Cs3Y3Zn3BiSe8 in Cmcm (far pair) was studied in r²SCAN, where its minimum Bi–Bi separation equals 6.140 angstrom.
In8BiAs9 in Cm (middle pair) was studied in r²SCAN, where its minimum Bi–Bi separation equals 6.134 angstrom.
Bi2 Nb9 S16 in C2/m (pair in the far arrangement) was studied in r2SCAN+D3(BJ), where its minimum Bi–Bi separation equals 4.476 angstrom.